First-principles data

formula & system & functional & remark & result \\
\hline
model SiOCH: methylated a-SiO2, 2.8 Si-CH3 nm⁻², 1.4 OH nm⁻² & tricarbonyl(trimethylenemethane)ruthenium adsorbed on a full inhibitor layer of (tert-butyl)(dimethylamino)dimethylsilane (bound by SiMe2(tBu)(NMe2) + H* → SiC6H15* + C2H7N; 0.7 per nm²), 1.45 nm² cell & transition-state theory on r²SCAN+rVV10 & not checked against measurements; one patch of a glass that a learned potential made; the slab may have a lower form; with estimated vibrations & log10 of the molecular desorption rate constant in s⁻¹ at 150 °C 12.0 \\
TiN(111), with a full layer of O in the places of the next N, and H on one O in three, carrying the product of O-H* + Ru(acac)2(CO)2 → O-Ru(acac)(CO)2* + Hacac & H2 adsorbed, 1.62 nm² cell & transition-state theory on rev-vdW-DF2//r²SCAN+rVV10 & not checked against measurements; the precursor's own reaction is doubtful & log10 of the molecular desorption rate constant in s⁻¹ at 250 °C 13.0; log10 of the molecular desorption rate constant in s⁻¹ at 350 °C 13.0; log10 of the molecular desorption rate constant in s⁻¹ at 450 °C 12.9 \\